Simulation summary

- tetragonal Sr4Ti3GeO12 in P4/mmm, tetragonal: G0W0 with spin-orbit coupling calculated E_gap 3.76 eV
- NaY2CuO4 in P-3m1: HSE06 calculated E_gap 4.17 eV
- tetragonal MnFeCo4Si2 in P4/mmm, tetragonal: r²SCAN calculated E_gap 0.00 eV
- Gd16Ga8O35 in P1: r²SCAN calculated E_gap 2.84 eV